formula & space group & system & method & remark & result \\
\hline
MnAl$_2$Se$_2$S$_2$ & C2, #5 & - & DFT (r2SCAN) & - & highest phonon frequency 464 cm-1; highest longitudinal phonon frequency at gamma 464 cm-1; mean phonon frequency 229 cm-1; Debye temperature of the mean phonon frequency 439 K; widest phonon gap 18 cm-1; zero point energy 42.5 meV/atom \\
BaSr2CoO5 & I4/mcm & at 300 K & r2SCAN+U & - & frequency below which heat is carried in 100 nm grains (50%) 66 cm-1; frequency below which heat is carried in 100 nm grains (90%) 273 cm-1 \\
CaAgF5 & P-1 & - & hybrid DFT (HSE06) & - & electronic permittivity 2.63; refractive index 1.62; birefringence 0.134; reflectance below the gap 0.056; electronic polarisability 9.54 Å³ per formula unit \\
bismuth magnesium titanate (Bi$_2$MgTiO$_6$) & P1, #1 & - & DFT (r2SCAN) & signs depend on the cell's orientation & second-harmonic coefficient (d16) 0.58 pm/V; second-harmonic coefficient (d23) 0.38 pm/V; second-harmonic coefficient (d14) 0.36 pm/V; second-harmonic coefficient (d13) 0.18 pm/V \\
CdSb-type zinc monoarsenide & - & - & DFT (r2SCAN) & - & electron Frohlich coupling 0.197; electron polaron binding 4.1 meV; electron polaron mass 0.19 m_e; hole Frohlich coupling 0.252; hole polaron binding 5.2 meV; hole polaron mass 0.29 m_e \\
Sr$_2$P$_2$TeO$_9$ & P$\bar{1}$, #2 & mobile electrons & HSE06+SOC & - & Seebeck coefficient at 300 K (doping 1e+18 per cm³) -603 μV/K; Seebeck coefficient at 300 K (doping 1e+19 per cm³) -405 μV/K; Seebeck coefficient at 300 K (doping 1e+20 per cm³) -210 μV/K; Seebeck coefficient at 300 K (doping 1e+21 per cm³) -43 μV/K \\
Sr$_3$CdPtO$_6$ & R$\bar{3}$c, #167 & - & DFT (r2SCAN) & - & energy above hull 0.0 meV/atom; cohesive energy 4.86 eV/atom; density 7.07 g/cm³; formation energy with spin-orbit coupling -2.213 eV/atom \\
ScFe$_6$Ga$_6$ & Immm, #71 & - & DFT (r2SCAN) & without LO-TO splitting & highest zone-center phonon 312 cm⁻¹ \\
ZrSn$_2$ & Fddd, #70 & - & PBEsol+SOC & - & highest phonon energy 27 meV \\
Lu$_2$GeO$_5$ & P2$_1$/c, #14 & - & DFT (r2SCAN) & - & rms displacement along one axis at 298 K (Lu) 0.066 Å; rms displacement along one axis at 298 K (Ge) 0.062 Å; rms displacement along one axis at 298 K (O) 0.083 Å \\
TlHoS$_2$ & R$\bar{3}$m, #166 & - & r2SCAN+SOC & - & undoped Seebeck coefficient (a, 900 K) 175 μV/K; undoped Seebeck coefficient (c, 900 K) 539 μV/K \\
La$_2$MnCuAs$_2$O$_2$ & P$\bar{4}$m2, #115 & temp. 300 K & DFT (r2SCAN) & metallic, and in good metals electrons carry most of the heat; the lattice part leaves out scattering by electrons, so may be too high & lattice thermal conductivity (a) 7.8 W/(m K); lattice thermal conductivity (b) 7.8 W/(m K); lattice thermal conductivity (c) 2.6 W/(m K) \\